Relaxed structures from a DFT study of Na on Cd's site at the Cd core of the Frank partial of interstitial type in CdTe (F-43m)

They can include metastable forms and reference structures, such as a clean host or a free molecule. Learned potentials proposed many of the starting structures, and made any amorphous part.

The defect in the dipole's cell (Cd311NaTe312, charge -1), relaxed in r2SCAN:
624
Lattice="24.1519 -24.6526 0.0031 23.9229 24.6526 -0.1369 0 0 18.5481" pbc="T T T"
Te 36.08 -5.035 -0.051
Te 25.303 3.31 -0.056
Te 33.491 3.318 -0.095
Cd 28.027 4.232 -0.066
Te 19.858 7.134 -0.063
Te 28.029 7.092 -0.085
Cd 22.582 8.006 -0.076
Cd 30.697 8.118 -0.105
Cd 38.495 9.249 -0.135
Te 22.67 10.861 -0.091
Te 30.749 10.994 -0.114
Te 14.635 11.639 -0.05
Cd 25.362 11.791 -0.103
Cd 17.409 12.192 -0.077
Cd 33.278 12.333 -0.122
Cd 28.07 15.637 -0.123
Te 27.927 -15.607 -0.027
Cd 30.618 -14.748 -0.024
Te 14.685 -12.562 0.013
Te 30.633 -11.932 -0.031
Te 22.634 -11.83 -0.028
Cd 17.248 -11.278 -0.009
Cd 33.404 -11.323 -0.033
Cd 25.305 -10.846 -0.034
Te 9.499 -9.484 0.005
Te 33.365 -8.47 -0.043
Te 17.357 -8.431 -0.008
Cd 12.05 -8.172 0.024
Te 25.348 -8.008 -0.036
Cd 36.141 -7.911 -0.048
Cd 19.933 -7.174 -0.023
Cd 28.055 -7.1 -0.04
Cd 6.766 -5.106 0.015
Te 19.962 -4.315 -0.023
Te 28.121 -4.251 -0.043
Cd 30.866 -3.417 -0.05
Cd 22.639 -3.314 -0.031
Te 6.711 -2.286 0
Cd 4.052 -1.392 -0.009
Te 22.607 -0.456 -0.038
Te 30.914 -0.53 -0.03
Cd 17.053 0.309 -0.034
Cd 25.328 0.455 -0.031
Te 17.009 3.318 0.019
Cd 19.737 4.247 -0.037
Te 11.853 8.559 0.025
Cd 14.695 8.772 -0.031
Te 12.22 -5.346 0.05
Cd 11.821 5.801 0.293
Cd 40.481 -1.466 2.024
Te 8.086 1.554 2.009
Te 43.119 -2.356 2.143
Cd 13.67 -1.047 2.09
Te 40.334 1.348 2.076
Cd 45.461 2.383 2.111
Te 40.231 -5.788 2.175
Cd 42.985 -5.169 2.182
Te 16.004 -4.697 2.236
Cd 8.065 -1.244 2.224
Cd 5.39 2.4 2.181
Te 12.849 4.109 2.236
Te 37.336 4.478 2.184
Cd 39.914 5.722 2.188
Te 23.952 7.075 2.245
Te 32.089 7.201 2.21
Cd 26.655 8.016 2.235
Cd 34.558 8.656 2.155
Te 26.72 10.869 2.216
Te 18.638 11.078 2.243
Te 34.689 11.507 2.177
Cd 21.368 11.86 2.228
Cd 29.381 11.902 2.203
Te 21.407 14.699 2.207
Te 29.448 14.756 2.192
Cd 24.095 15.603 2.198
Cd 16.081 16.043 2.212
Cd 32.036 15.96 2.194
Te 24.099 18.439 2.174
Cd 26.75 19.42 2.18
Cd 24.107 23.227 2.157
Te 24.178 -23.254 2.26
Te 21.372 -19.454 2.289
Cd 23.998 -18.422 2.289
Te 15.996 -16.109 2.326
Te 31.922 -15.74 2.283
Te 23.955 -15.598 2.29
Cd 18.59 -14.924 2.305
Cd 26.614 -14.624 2.285
Te 34.687 -12.338 2.31
Te 18.651 -12.09 2.306
Cd 13.284 -11.77 2.328
Te 26.639 -11.796 2.287
Cd 21.263 -10.936 2.292
Cd 29.342 -10.909 2.285
Te 37.43 -9.042 2.259
Te 21.314 -8.089 2.291
Te 29.387 -8.075 2.281
Cd 15.942 -7.554 2.277
Cd 32.143 -7.318 2.274
Cd 23.986 -7.082 2.285
Te 8.221 -5.863 2.309
Te 32.196 -4.447 2.271
Te 24.037 -4.233 2.278
Cd 34.983 -3.718 2.268
Cd 18.559 -3.404 2.295
Cd 26.749 -3.314 2.277
Te 2.824 -2.396 2.317
Te 35.039 -0.763 2.308
Te 18.496 -0.52 2.294
Te 26.764 -0.459 2.271
Cd 29.497 0.437 2.275
Cd 21.2 0.466 2.277
Te 21.158 3.329 2.28
Te 29.437 3.305 2.254
Cd 23.897 4.22 2.265
Cd 32.128 4.301 2.251
Cd 15.641 4.583 2.262
Te 5.053 5.21 2.27
Cd 7.699 6.107 2.277
Te 15.835 7.501 2.273
Cd 18.587 8.217 2.256
Cd 13.344 12.748 2.263
Te 13.425 -8.931 2.358
Cd 10.8 -4.607 2.365
Cd 10.538 9.491 2.373
Te 10.872 -1.77 2.464
Cd 37.821 1.938 3.222
Cd 41.618 2.202 4.444
Cd 25.503 -22.239 4.524
Cd 38.907 -4.878 4.518
Te 39.147 -2.078 4.454
Cd 44.375 -1.425 4.477
Cd 36.902 -0.391 4.54
Cd 33.543 0.381 4.519
Te 4.001 1.444 4.47
Te 44.288 1.382 4.46
Cd 8.98 2.363 4.539
Te 41.364 5.009 4.487
Cd 35.852 5.129 4.53
Cd 11.782 5.477 4.45
Te 28.04 7.092 4.549
Te 35.945 7.963 4.512
Cd 30.707 8.129 4.529
Cd 38.486 9.285 4.501
Te 22.676 10.862 4.545
Te 30.754 11.001 4.52
Cd 25.366 11.799 4.534
Cd 33.299 12.31 4.501
Te 25.423 14.646 4.514
Te 17.363 15.005 4.537
Cd 28.082 15.647 4.509
Cd 20.11 15.69 4.525
Te 20.128 18.513 4.5
Te 28.103 18.488 4.487
Cd 22.808 19.408 4.499
Te 22.853 22.24 4.478
Te 25.298 -19.415 4.593
Cd 20.046 -18.547 4.611
Cd 27.935 -18.435 4.588
Te 19.993 -15.735 4.621
Te 27.92 -15.616 4.595
Cd 30.606 -14.75 4.581
Cd 22.623 -14.664 4.611
Te 14.695 -12.535 4.641
Te 30.63 -11.933 4.601
Te 22.631 -11.833 4.613
Cd 33.392 -11.292 4.625
Cd 17.251 -11.24 4.612
Cd 25.302 -10.849 4.607
Te 9.504 -9.497 4.647
Te 17.341 -8.396 4.597
Te 33.367 -8.45 4.602
Te 25.348 -8.01 4.605
Cd 36.152 -7.938 4.58
Cd 19.934 -7.181 4.606
Cd 28.054 -7.102 4.601
Cd 6.794 -5.072 4.604
Te 36.093 -5.054 4.576
Te 19.975 -4.322 4.594
Te 28.12 -4.253 4.599
Cd 14.688 -3.951 4.628
Cd 30.869 -3.435 4.592
Cd 22.649 -3.309 4.591
Te 6.828 -2.242 4.566
Cd 4.146 -1.375 4.602
Te 22.631 -0.453 4.583
Te 30.856 -0.542 4.616
Cd 17.1 0.41 4.619
Cd 25.357 0.456 4.588
Te 25.31 3.311 4.583
Te 16.962 3.361 4.58
Te 33.56 3.352 4.557
Cd 19.719 4.25 4.587
Cd 28.032 4.23 4.573
Te 8.971 5.167 4.599
Te 19.857 7.135 4.577
Cd 22.583 8.007 4.565
Te 11.836 8.321 4.624
Cd 14.647 8.737 4.575
Te 14.597 11.602 4.58
Cd 17.373 12.168 4.556
Cd 12.028 -8.133 4.677
Te 14.582 -1.093 4.679
Te 12.135 -5.298 4.751
Te 11.719 1.762 4.949
Cd 11.565 -1.097 5.088
Cd 37.765 1.875 6.066
Cd 45.587 2.389 6.747
Cd 42.987 -5.183 6.827
Te 43.129 -2.371 6.81
Cd 40.499 -1.46 6.847
Te 40.41 1.342 6.84
Te 7.67 1.397 6.797
Cd 39.919 5.738 6.79
Cd 34.535 8.694 6.845
Te 34.68 11.535 6.836
Cd 29.383 11.902 6.84
Te 21.41 14.694 6.841
Te 29.442 14.755 6.83
Cd 24.099 15.598 6.833
Cd 32.026 15.964 6.822
Te 24.122 18.434 6.81
Cd 26.776 19.421 6.805
Cd 24.153 23.238 6.77
Te 24.3 -23.241 6.877
Te 21.395 -19.455 6.917
Te 29.197 -19.401 6.92
Cd 24.016 -18.423 6.91
Te 31.901 -15.709 6.91
Te 23.97 -15.6 6.923
Cd 18.587 -14.909 6.934
Cd 26.631 -14.632 6.92
Te 34.69 -12.395 6.917
Te 18.64 -12.074 6.933
Te 26.641 -11.803 6.922
Cd 21.256 -10.932 6.93
Cd 29.343 -10.918 6.922
Te 37.426 -9.064 6.895
Te 21.305 -8.085 6.927
Te 29.389 -8.081 6.919
Cd 15.972 -7.612 6.944
Cd 32.141 -7.313 6.924
Cd 23.976 -7.078 6.918
Te 40.231 -5.807 6.852
Te 16.091 -4.762 6.929
Te 32.21 -4.443 6.914
Te 24.023 -4.229 6.916
Cd 35.011 -3.769 6.915
Cd 18.607 -3.387 6.912
Cd 26.736 -3.312 6.913
Te 2.871 -2.392 6.907
Te 35.122 -0.795 6.894
Te 18.543 -0.51 6.913
Te 26.753 -0.458 6.917
Cd 29.483 0.441 6.944
Cd 21.235 0.473 6.9
Cd 5.064 2.443 6.871
Te 21.15 3.336 6.906
Te 29.443 3.308 6.893
Cd 23.89 4.222 6.896
Cd 32.132 4.309 6.862
Te 37.343 4.502 6.868
Cd 7.707 6.153 6.904
Te 23.957 7.077 6.881
Te 32.084 7.21 6.852
Te 15.806 7.49 6.91
Cd 26.661 8.017 6.865
Cd 18.578 8.212 6.893
Cd 10.537 9.416 6.914
Te 26.722 10.87 6.851
Te 18.63 11.071 6.874
Cd 21.363 11.853 6.862
Cd 13.339 12.729 6.902
Cd 16.077 16.024 6.865
Te 15.995 -16.094 6.95
Cd 13.291 -11.781 6.962
Te 13.438 -8.946 6.975
Te 8.161 -5.857 6.951
Cd 8.074 -1.414 6.952
Cd 15.905 4.54 6.971
Cd 10.692 -4.531 7.082
Te 12.975 4.718 7.103
Te 10.746 -1.763 7.598
Te 12.005 2.132 7.663
Te 14.535 -0.923 8.818
Cd 9.213 2.522 8.805
Te 38.952 -2.021 9.106
Cd 44.432 -1.424 9.113
Te 44.349 1.387 9.063
Cd 41.724 2.347 9.118
Te 41.398 5.114 9.105
Te 35.966 7.904 9.142
Cd 38.49 9.267 9.14
Cd 28.072 15.635 9.149
Te 20.149 18.517 9.14
Te 28.074 18.473 9.137
Cd 22.828 19.416 9.127
Te 22.908 22.246 9.1
Cd 25.459 -22.23 9.245
Te 25.279 -19.409 9.24
Cd 20.1 -18.509 9.24
Cd 27.917 -18.435 9.241
Te 20.008 -15.702 9.249
Te 27.92 -15.618 9.243
Cd 30.612 -14.764 9.247
Cd 22.641 -14.653 9.241
Te 30.624 -11.95 9.24
Te 22.636 -11.825 9.245
Cd 33.396 -11.351 9.238
Cd 25.306 -10.844 9.238
Te 33.358 -8.502 9.228
Te 25.342 -8.007 9.235
Cd 36.142 -7.977 9.221
Cd 19.936 -7.17 9.248
Cd 28.047 -7.099 9.23
Te 36.088 -5.106 9.226
Cd 38.909 -4.828 9.178
Te 19.964 -4.31 9.248
Te 28.116 -4.251 9.227
Cd 14.665 -3.765 9.157
Cd 30.863 -3.422 9.226
Cd 22.642 -3.31 9.238
Te 22.614 -0.454 9.231
Te 30.936 -0.53 9.226
Cd 36.924 0.107 9.238
Cd 17.052 0.309 9.24
Cd 25.337 0.455 9.231
Te 3.938 1.426 9.229
Te 25.305 3.311 9.214
Te 33.531 3.386 9.21
Cd 19.737 4.248 9.236
Cd 28.028 4.235 9.207
Cd 35.86 5.043 9.243
Te 9.044 5.262 9.216
Te 19.857 7.135 9.211
Te 28.032 7.095 9.188
Cd 22.582 8.006 9.198
Cd 30.699 8.126 9.172
Cd 14.691 8.77 9.242
Te 22.67 10.861 9.183
Te 30.751 11 9.16
Te 14.63 11.638 9.221
Cd 25.363 11.79 9.17
Cd 17.407 12.179 9.199
Cd 33.283 12.335 9.154
Te 25.414 14.636 9.155
Te 17.387 15.011 9.179
Cd 20.133 15.697 9.164
Te 14.688 -12.544 9.285
Cd 17.251 -11.268 9.262
Te 9.5 -9.48 9.279
Te 17.359 -8.423 9.264
Cd 12.05 -8.169 9.298
Te 12.219 -5.343 9.324
Cd 6.767 -5.109 9.287
Te 6.713 -2.288 9.272
Cd 4.053 -1.393 9.264
Cd 33.66 0.46 9.302
Te 17.008 3.319 9.293
Te 11.849 8.557 9.297
Cd 11.816 5.8 9.567
Cd 37.712 1.859 11.155
Te 8.076 1.554 11.284
Te 43.124 -2.359 11.412
Cd 40.508 -1.379 11.355
Cd 13.669 -1.047 11.365
Te 40.531 1.419 11.444
Cd 45.514 2.39 11.415
Cd 24.127 23.223 11.447
Te 24.221 -23.259 11.548
Te 29.194 -19.447 11.545
Te 37.426 -9.057 11.548
Cd 32.084 -7.422 11.548
Te 40.251 -5.816 11.471
Cd 43.002 -5.168 11.461
Te 16.004 -4.695 11.51
Cd 26.743 -3.315 11.549
Cd 8.063 -1.244 11.498
Te 26.76 -0.461 11.539
Cd 29.495 0.432 11.525
Cd 21.203 0.464 11.547
Cd 5.375 2.394 11.455
Te 29.431 3.302 11.525
Te 12.847 4.109 11.51
Cd 23.896 4.219 11.536
Cd 32.113 4.316 11.537
Cd 15.639 4.584 11.535
Te 37.426 4.617 11.547
Cd 40.02 5.78 11.461
Te 23.952 7.075 11.518
Te 32.085 7.215 11.492
Te 15.832 7.502 11.547
Cd 26.656 8.016 11.509
Cd 18.585 8.214 11.531
Cd 34.55 8.681 11.457
Te 26.721 10.869 11.49
Te 18.637 11.075 11.521
Te 34.684 11.528 11.467
Cd 21.367 11.856 11.505
Cd 29.382 11.904 11.478
Cd 13.341 12.733 11.542
Te 21.41 14.695 11.488
Te 29.449 14.758 11.466
Cd 24.098 15.598 11.475
Cd 16.079 16.016 11.496
Cd 32.039 15.958 11.47
Te 24.107 18.432 11.455
Cd 26.757 19.416 11.457
Te 21.379 -19.451 11.572
Cd 24.005 -18.43 11.565
Te 16.021 -16.061 11.595
Te 31.916 -15.749 11.557
Te 23.953 -15.607 11.566
Cd 18.616 -14.898 11.577
Cd 26.611 -14.643 11.558
Te 34.682 -12.351 11.585
Te 18.657 -12.069 11.58
Cd 13.286 -11.763 11.603
Te 26.616 -11.818 11.561
Cd 29.319 -10.956 11.559
Cd 21.27 -10.925 11.566
Te 13.426 -8.925 11.633
Te 21.313 -8.082 11.564
Te 29.331 -8.126 11.555
Cd 15.944 -7.551 11.552
Cd 23.985 -7.08 11.558
Te 8.221 -5.864 11.584
Cd 10.799 -4.607 11.641
Te 32.085 -4.563 11.55
Te 24.032 -4.232 11.551
Cd 34.882 -4.007 11.585
Cd 18.56 -3.404 11.568
Te 2.842 -2.4 11.598
Te 34.632 -1.084 11.641
Te 18.498 -0.519 11.566
Te 21.157 3.328 11.552
Cd 7.69 6.098 11.55
Cd 10.533 9.479 11.648
Te 10.871 -1.77 11.739
Cd 36.9 -0.256 13.105
Te 39.042 -2.042 13.676
Cd 44.372 -1.432 13.748
Cd 11.779 5.476 13.724
Cd 25.508 -22.239 13.829
Cd 38.89 -4.841 13.76
Te 6.834 -2.242 13.844
Te 4.006 1.443 13.758
Te 44.358 1.378 13.771
Cd 41.733 2.284 13.811
Cd 8.976 2.361 13.812
Te 33.544 3.319 13.82
Cd 28.023 4.225 13.844
Te 41.405 5.069 13.799
Te 28.038 7.089 13.823
Te 35.943 7.939 13.798
Cd 22.583 8.004 13.838
Cd 30.702 8.134 13.81
Cd 38.48 9.277 13.766
Te 22.676 10.859 13.821
Te 30.751 11.005 13.799
Cd 25.367 11.797 13.808
Cd 17.372 12.164 13.836
Cd 33.295 12.315 13.794
Te 25.424 14.644 13.792
Te 17.365 15.001 13.823
Cd 28.083 15.646 13.784
Cd 20.11 15.694 13.802
Te 20.133 18.517 13.784
Te 28.105 18.487 13.766
Cd 22.814 19.406 13.777
Te 22.854 22.238 13.758
Te 25.295 -19.416 13.877
Cd 20.093 -18.52 13.908
Cd 27.934 -18.441 13.867
Te 20.007 -15.714 13.9
Te 27.917 -15.623 13.873
Cd 30.604 -14.762 13.859
Cd 22.638 -14.654 13.889
Te 14.692 -12.54 13.915
Te 30.624 -11.946 13.877
Te 22.63 -11.826 13.89
Cd 33.388 -11.311 13.904
Cd 17.247 -11.243 13.888
Cd 25.301 -10.85 13.885
Te 9.503 -9.494 13.929
Te 33.358 -8.473 13.88
Te 17.339 -8.397 13.872
Te 25.336 -8.013 13.882
Cd 36.147 -7.961 13.88
Cd 19.931 -7.183 13.883
Cd 28.042 -7.111 13.882
Cd 6.795 -5.072 13.879
Te 36.081 -5.088 13.928
Te 19.972 -4.324 13.869
Te 28.096 -4.264 13.876
Cd 14.689 -3.951 13.903
Cd 30.843 -3.439 13.877
Cd 22.646 -3.312 13.867
Cd 4.152 -1.375 13.886
Te 22.628 -0.456 13.856
Te 30.792 -0.55 13.895
Cd 17.101 0.409 13.893
Cd 25.354 0.451 13.859
Te 25.303 3.307 13.855
Te 16.962 3.36 13.853
Cd 19.719 4.247 13.861
Cd 35.819 5.102 13.865
Te 8.967 5.166 13.873
Te 19.857 7.133 13.852
Te 11.835 8.32 13.901
Cd 14.645 8.736 13.851
Te 14.596 11.601 13.862
Cd 12.029 -8.133 13.955
Te 12.135 -5.298 14.026
Te 14.582 -1.094 13.953
Cd 33.502 0.315 13.991
Te 11.717 1.762 14.222
Cd 37.802 2.031 14.3
Cd 11.565 -1.097 14.363
Te 40.209 1.374 15.996
Te 40.214 -5.782 16.103
Cd 42.967 -5.16 16.094
Te 43.059 -2.346 16.054
Cd 40.415 -1.438 16.094
Te 35.109 -0.708 16.144
Te 7.675 1.398 16.077
Cd 45.585 2.38 16.093
Cd 32.117 4.292 16.111
Te 37.387 4.279 16.086
Cd 39.854 5.72 16.063
Te 32.082 7.198 16.127
Cd 26.659 8.014 16.139
Cd 34.539 8.673 16.131
Te 26.72 10.867 16.127
Te 34.683 11.515 16.119
Cd 21.365 11.855 16.136
Cd 29.379 11.902 16.118
Te 21.411 14.695 16.117
Te 29.441 14.756 16.107
Cd 24.1 15.601 16.109
Cd 16.071 16.049 16.136
Cd 32.022 15.968 16.1
Te 24.122 18.437 16.092
Cd 26.777 19.422 16.082
Cd 24.148 23.239 16.052
Te 24.299 -23.24 16.182
Te 21.406 -19.46 16.219
Te 29.2 -19.398 16.198
Cd 24.024 -18.421 16.199
Te 15.981 -16.11 16.218
Te 31.903 -15.707 16.19
Te 23.971 -15.598 16.204
Cd 18.575 -14.92 16.206
Cd 26.633 -14.631 16.197
Te 34.691 -12.392 16.199
Te 18.633 -12.083 16.209
Cd 13.291 -11.79 16.239
Te 26.644 -11.802 16.199
Cd 21.249 -10.937 16.208
Cd 29.346 -10.914 16.196
Te 37.424 -9.06 16.194
Te 21.3 -8.09 16.205
Te 29.394 -8.078 16.193
Cd 15.972 -7.617 16.221
Cd 32.147 -7.301 16.193
Cd 23.971 -7.084 16.199
Te 8.162 -5.854 16.228
Te 16.09 -4.766 16.204
Te 32.209 -4.432 16.184
Te 24.015 -4.235 16.194
Cd 34.987 -3.642 16.213
Cd 18.606 -3.39 16.188
Cd 26.727 -3.32 16.194
Te 2.866 -2.391 16.187
Cd 8.079 -1.414 16.23
Te 18.542 -0.513 16.187
Te 26.727 -0.466 16.2
Cd 29.452 0.428 16.228
Cd 21.234 0.47 16.174
Cd 5.072 2.447 16.155
Te 21.148 3.333 16.181
Te 29.425 3.299 16.164
Cd 23.889 4.219 16.172
Cd 15.906 4.54 16.244
Cd 7.711 6.155 16.18
Te 23.956 7.074 16.155
Te 15.808 7.49 16.185
Cd 18.58 8.212 16.168
Cd 10.538 9.419 16.192
Te 18.632 11.071 16.152
Cd 13.34 12.733 16.186
Te 13.438 -8.954 16.251
Cd 10.694 -4.531 16.357
Te 12.976 4.719 16.376
Te 10.75 -1.763 16.875
Te 12.009 2.132 16.936
Na 37.537 0.753 17.698
Te 14.537 -0.925 18.092
Cd 9.222 2.524 18.079
Te 44.208 1.392 18.344
Cd 41.562 2.349 18.267
Cd 38.907 -4.751 18.415
Cd 14.665 -3.767 18.432
Te 38.874 -1.96 18.364
Cd 44.377 -1.424 18.357
Cd 33.656 0.339 18.407
Cd 35.794 4.967 18.368
Te 41.349 5.118 18.385
Te 35.988 7.819 18.406
Te 25.413 14.637 18.43
Te 17.384 15.024 18.446
Cd 20.13 15.71 18.433
Te 20.135 18.531 18.404
Te 28.074 18.475 18.414
Cd 22.813 19.428 18.398
Te 22.864 22.261 18.366
Cd 25.471 -22.223 18.537
Te 25.292 -19.402 18.524
Cd 20.067 -18.521 18.517
Cd 27.929 -18.423 18.52
Te 19.992 -15.712 18.524
Cd 22.627 -14.659 18.517
Te 3.944 1.428 18.512
Te 9.049 5.264 18.49
